Calculated properties

diamond cubic silicon in #227, substitutional Ge dopant neighboring a substitutional Se dopant, charge +1, spin 1/2, about C3v symmetry, nucleus: Si with 4 Si at 2.36 Å, 8.13 Å from the atom with the most spin, mean of 6 alike | DD-PBE0 on HSE06 geometries (remark: probably depends on the cell's size) | net spin on the atom (in its Voronoi cell) 0.005 electrons
clean GaSb(110), neutral Te atom on Sb's site, 1.58 nm² cell | r2SCAN+rVV10 | mean length of the Te atom's bonds to the host (in the top atomic layer) 2.70 Å | mean length of the Te atom's bonds to the host (in the second atomic layer) 2.74 Å | mean length of the Te atom's bonds to the host (in the third atomic layer) 2.77 Å | mean length of the Te atom's bonds to the host (in the fourth atomic layer) 2.75 Å | mean length of the Te atom's bonds to the host (in the sixth atomic layer) 2.74 Å
SiO2 on the polar faces of 4H-SiC, O atom (bonded to 2 Si at 1.59 to 1.64 Å with an angle of 168°; 2.8 Å from the defect's centre; 2.6 Å into the amorphous SiO2 from the interface at the Si face (0001) of 4H-SiC) at a Si dangling bond (backed by three C) with added SH (charge 0; 0.8 Å into the amorphous SiO2 from the interface at the Si face (0001) of 4H-SiC) in a stack | r2SCAN ΔSCF on HSE06 geometries (remark: atoms' shifts narrowly missed their lab check; one small model of the interface) | core-level O 1s binding-energy shift (relative to the mean line inside the amorphous SiO2 without the defect) -0.91 eV
α-quartz SiO2 in P3221, S on O's site next to a vacancy of O, charge -1, spin 1/2, about C1 symmetry, nucleus: O with 2 Si at 1.60 to 1.69 Å, 1.69 Å from the atom with the most spin | DD-PBE0 on HSE06 geometries (remark: a lower, rearranged state exists) | isotropic ¹⁷O hyperfine coupling a -73.8 MHz | axial ¹⁷O hyperfine coupling b (A∥ = a + 2b) -14.2 MHz | quadrupole coupling eQVzz/h of ¹⁷O -4.14 MHz | net spin on the atom (in its Voronoi cell) 0.088 electrons
the reaction SiHCl3* → SiCl3* + H* on Si-terminated tetragonal WSi2(112) precovered with 6.4 Br per nm², 1.24 nm² cell | harmonic transition-state theory on optB88-vdW//rev-vdW-DF2 (remark: the same calculation in rev-vdW-DF2 missed its lab check on clean surfaces' barriers; the layer has a lower arrangement that the search missed; the barrier may be too high, as the path starts above the reactants' lowest state; the surface itself rearranges; the layer rearranges into a higher form than its reference, and a lower one may exist; may be too fast, as any rise to the separated fragments isn't counted) | log10 of the reaction probability per collision from the gas (300 °C, if the layer doesn't block it) -13.5
amorphous phase of In-Ga-Zn-O with 1:1:2 cation stoichiometry, Zn atom (bonded to 4 O; 3.39 Å from the defect) at interstitial H (charge -1; as a hydroxyl; nearest metals Zn at 2.5 Å, Zn at 2.5 Å, Zn at 2.7 Å, Ga at 2.8 Å and In at 3.1 Å) | HSE06 on r2SCAN geometries (remark: such values missed their lab check; a learned potential made the glass; it may ionize in a larger cell; metals trap two of the electrons, and in HSE06 such forms are almost never as stable as charge +1; includes a lasting rearrangement of the glass) | quadrupole coupling C_Q of ⁶⁷Zn 20.5 MHz
initially bare GaN(10-10), after replacing 6.1 N per nm² by 3 F each, removal of one surface atom as GaF3(g), 0.99 nm² cell | RPBE//r2SCAN+rVV10 (remark: not checked against measurements; a rebuilt layer, which a real surface needn't reach; an upper bound) | removal energy (at the easiest site found, with any ligands taken from the surface) 0.16 eV
amorphous In-Ga-Zn oxide (In:Ga:Zn = 2:3:1), H atom (neighbours Ga at 1.65 Å (which has 3 O), In at 2.07 Å (5 O); nearest O at 2.63 and 2.67 Å) at an O vacancy holding one H (charge +1; as H on metal; the missing O was bonded to 1 In, 2 Ga and 1 Zn; nearest metals Ga at 1.8 Å, Zn at 2.2 Å, In at 2.4 Å, Ga at 3.1 Å and Zn at 3.5 Å) | LAK on r2SCAN geometries (remark: such values missed their lab check, which had only other elements; a learned potential made the glass; includes a lasting rearrangement of the glass) | quadrupole coupling C_Q of ²H 0.079 MHz | field-gradient asymmetry η 0.06
surface-fluorinated (-111)-oriented monoclinic HfO₂ (fluorine areal density 18.3 nm⁻²), F atom (in a molecule with no bond to the surface; bonded to Cl; F-Cl 1.60 Å) of intact adsorbed ClF3, coverage 0.76 per nm² | r2SCAN on r2SCAN+rVV10 geometries (remark: the surface is metastable, as it has a lower form; partly dissociated, with a bond stretched by over 18%; a bond of the surface opens; less sure, as electrons probably drifted into a level that the hole pulls down) | Bader charge of F (with the core hole, counting its charge) 0.16 e | adsorbate's gain of Bader electrons with the core hole (which overstates the charge transfer) 0.39
reaction MoCp(CO)2(NO)* → MoCp(CO)2* + NO* on Mo(111) | harmonic transition-state theory on rev-vdW-DF2 (remark: this method missed its lab check on barriers; an adsorbate's ring lies on the surface, and has nearly left its metal; it probably has a faster way to split) | log10 of the forward rate constant in s⁻¹ (200 °C) 12.1 | log10 of the forward rate constant in s⁻¹ (300 °C) 12.2 | log10 of the forward rate constant in s⁻¹ (400 °C) 12.3
4H-silicon carbide in #186, Sc-for-Si substitution neighboring a H interstitial defect, in its lowest form at each charge | DD-r2SCAN (remark: not checked against measurements) | transition level above valence band (0/-2) 2.73 eV | pressure coefficient of the transition level's height above the valence band (0/-2) 5 meV/GPa | pressure coefficient of the transition level's depth below the conduction band (0/-2) -2 meV/GPa
Al (aluminum) in #225, H adatom on the (111) surface, unreconstructed, with the B step (close-packed, with a triangular microfacet), on the vicinal (332) surface with terraces 13.1 Å wide, one H per 8.5 Å of step, with H at the step, bonded to 1 Al of the step's edge | PBEsol (remark: not checked against measurements) | energy relative to its best terrace site -0.14 eV
beta-gallium(III) oxide, F-for-O substitution neighboring a Li-for-Ga substitution, charge +1, spin 1, on the Ga site with 4 O at a mean 1.84 Å and the O site with 3 Ga at a mean 1.91 Å, about Cs symmetry, nucleus: Li with 3 O at 1.83 to 1.93 Å and 1 F at 1.88 Å, part of the defect, 1.93 Å from the atom with the most spin | HSE06 | principal ⁷Li hyperfine value (smallest in size) -0.60 MHz | principal ⁷Li hyperfine value (middle in size) -2.93 MHz | principal ⁷Li hyperfine value (largest in size) -5.45 MHz
rupture of the Si–N bond of Si(OH)₂F-NHSiH₃ (a molecular model of silicon nitride) by the OH⁻ anion together with the N(CH₃)₄⁺ cation in water, 3 further explicit waters, etchant at 1 mol/L, its parts already together, associative path | PBE0-D3(BJ)/SMD//B3LYP-D4 (remark: this method missed its lab check; the change with temperature is unreliable; ωB97M-V's Si-N barriers are far below those from measured etch rates) | log10 of the Eyring rate per bond in s⁻¹ (80 °C, 1 mol/L of preassociated etchant) 2.8
parallel WS₂ bilayer whose stacking order changes from AbA BcB to AbA CaC as one layer slides over the other, at +4% biaxial strain, sites lettered from the bottom, anions in capitals | rev-vdW-DF2 (remark: not checked against measurements) | peak interlayer shear stress 502 MPa
MgZn₃Se₄ in #215, W-for-Mg substitution, an ordered alloy | HSE06 | emission width at 300 K (hole capture at charge +1) 0.38 eV
GaAs (gallium arsenide) in #216, O_i at the Ga-terminated core of the Lomer dislocation, Burgers vector 1/2⟨110⟩, line along ⟨110⟩, glide plane (001), core structure: 5/7 ring, one defect per 16.0 Å of line | HSE06 on r2SCAN geometries (remark: the same calculation in r2SCAN missed its lab check in Si; may be much too strong, as the cell's other dislocations add to the shear; the crystal between the cell's cores is strongly sheared) | binding energy to the dislocation (positive if they attract, Fermi level 0.28 eV above the valence band) 1.59 eV | binding energy to the dislocation (positive if they attract, Fermi level 0.69 eV above the valence band) 1.59 eV
P-doped anatase TiO₂ (4 P on Ti sites and 1 Ti vacancy per 16 formula units), lowest arrangement found, stress-free | PBEsol (remark: the same calculation in r2SCAN+rVV10 missed its lab check; the rutile cell can't hold a distortion that may lower it; these methods wrongly put other TiO2 phases below rutile) | energy relative to the rutile phase -16.9 meV per formula unit
α-Al2O3 in R-3c, F on O's site next to a vacancy of O, net spin 0 μB at charge -1 and 1 μB at charge -2 | DD-r2SCAN (remark: the same atoms are lower as another defect) | mass-weighted displacement ΔQ between the charge states (-1/-2) 1.99 amu^½ Å | largest displacement of an atom between the charge states (-1/-2) 0.23 Å
CH₃OH(a) → CH₃O(a) + H(a) on Ru(0001) precovered with 0.6 p-cymene/nm², 1.59 nm² cell, cymene: p-cymene | r2SCAN+rVV10//rev-vdW-DF2 (remark: the same calculation in rev-vdW-DF2 missed its lab check on clean surfaces' barriers) | activation barrier from the adsorbed reactant 0.73 eV | reverse activation barrier from the separately adsorbed products 1.43 eV
aqueous conversion of [In(C3H4N2)2(OH)(H2O)3]²⁺ (octahedral, singlet, ligand bound by 2 ring N, protonated at ring N ×2) to [In(C3H4N2)2(OH)(H2O)4]²⁺ (pentagonal bipyramidal, singlet, ligand bound by 2 ring N, protonated at ring N ×2), balanced by liquid water; ligand, in any protonation state: imidazole | ωB97M-V/SMD//B3LYP-D4 with no outer waters (remark: not checked against measurements) | standard Gibbs energy change at 25 °C 23.5 kJ/mol
gaseous AlH(CF3), name: hydrido(trifluoromethyl)aluminium | G0W0@ωB97X-D3(BJ)//ωB97X-D3(BJ) (remark: not checked against measurements) | binding energy of occupied level 1 (counted from the highest, with levels of like energy grouped) 8.9 eV | binding energy of occupied level 2 (counted from the highest, with levels of like energy grouped) 11.4 eV | binding energy of occupied level 3 (counted from the highest, with levels of like energy grouped) 11.8 eV | binding energy of occupied level 4 (counted from the highest, with levels of like energy grouped) 13.8 eV | binding energy of occupied level 5 (counted from the highest, with levels of like energy grouped) 14.5 eV | binding energy of occupied level 6 (counted from the highest, with levels of like energy grouped) 14.9 eV
Si–Si bond cleavage in the SiGe cluster model Si(OH)₃-Si(SiH₃)₂GeH₃ by F⁻ in aqueous solution, 3 further explicit waters, etchant at 1 mol/L, associative path | ωB97M-V/SMD//B3LYP-D4 (remark: this method missed its lab check) | electronic energy of the reactant complex relative to the separated reactants -64.0 kJ/mol | electronic energy of the first transition state relative to the separated reactants (Si-F forms) -48.6 kJ/mol | electronic energy of the first intermediate relative to the separated reactants (adduct) -57.8 kJ/mol | electronic energy of the second transition state relative to the separated reactants (Si-Si breaks) -50.3 kJ/mol | electronic energy of the second intermediate relative to the separated reactants (with the bond broken and a new group on the center) -88.6 kJ/mol | electronic energy of the third transition state relative to the separated reactants (H transfer) -56.1 kJ/mol
BeTe (beryllium telluride) in #216, in shear on (111) along [11-2], other stresses relaxed | r²SCAN | volume change (at 21% shear strain) -0.4 % | volume change (at 24.5% shear strain) -0.6 % | volume change (at 28% shear strain) -0.9 % | volume change (at 31.5% shear strain) -1.2 % | volume change (at 35% shear strain) -1.5 % | volume change (at 38.5% shear strain) -1.8 %